First-principles data

polar orthorhombic (Pca21) HfO2 with Gd on 6.25% of the cation sites and compensating vacancies on 1.56% of the O sites, ε = -1% (biaxial), (001) film, Hf30Gd2O63 SQS supercell, uniform P reversal along the tetragonal-mediated path
functional: r²SCAN+rVV10
remark: not checked against measurements; the tetragonal structure is distorted
polarization switching barrier: 73.9 meV per formula unit
energy offset of the reversed-polarization state from the starting state, without dopant migration: 25.6 meV per formula unit
Psp (half the switching charge along c): 51.7 μC/cm²

surface reaction SiH2_ads → SiH_ads + H_ads on CoSi2(110), Co/Si termination
functional: harmonic transition-state theory on optB88-vdW//rev-vdW-DF2
remark: the same calculation in rev-vdW-DF2 missed its lab check on barriers; the saddle has no imaginary mode on a rigid slab
log10 of the rate constant of the forward reaction in s⁻¹ at 200 °C: 12.2
log10 of the rate constant of the forward reaction in s⁻¹ at 300 °C: 12.3
log10 of the rate constant of the forward reaction in s⁻¹ at 400 °C: 12.4
log10 of the reverse rate coefficient in s⁻¹ per surface site at 300 °C, for unit coverages of the reacting species: 9.7

reaction HfH(cyclo[CCHCHCHCH])(Cp)* → Hf(cyclo[CCHCHCHCH])(Cp)* + H* on Hf/N-terminated HfN(100)
functional: RPBE//rev-vdW-DF2
transition-state energy relative to the adsorbed reactant: 1.20 eV

rutile TiO2 (No. 136), Ni-for-Ti substitution, charge -1, spin 1/2, about C2h symmetry, nucleus: O with 2 Ti at 1.87 Å and 1 Ni at 2.05 Å, 2.05 Å from the atom with the most spin, mean of 2 alike
functional: PBEsol on HSE06 geometries
Fermi contact hyperfine coupling a_iso of ¹⁷O: -57.7 MHz
anisotropic part b of the ¹⁷O hyperfine interaction (A∥ = a_iso + 2b): -9.63 MHz
CQ(¹⁷O): -2.90 MHz
site spin magnetisation (Voronoi-cell integration): 0.067 electrons